| Formula | Case | Functional | Remark | Threshold energy for recoil ejection [eV] | Recoil threshold in units of the frozen-atom removal energy |
|---|---|---|---|---|---|
| clean Al(111) + 7.3 O/nm² | recoil ejection of O from the surface, O recoil perpendicular to and away from the surface, outermost site, 3 O–Al surface bonds, cell area 0.83 nm², 0 K | r2SCAN molecular dynamics | this method missed its lab check on differences between elements' cohesive energies | 10.4 | 1.25 |
| hydrogen-terminated silicon (111) surface (one H per topmost atom) after replacing 0.9 hydrogen atoms per square nanometer with bromine | recoil ejection of SiBr from the surface, whole SiBr group kicked along the outward surface normal, 3 Si–Si bonds to the surface, group's Si atom 2.26 Å below the topmost atom, 1.15 nm² cell, 0 K | r2SCAN molecular dynamics | this method missed its lab check on differences between elements' cohesive energies; a weaker kick already tears the group apart; the threshold for a recoil of one of its atoms alone could be quite different | 18.3 | 2.90 |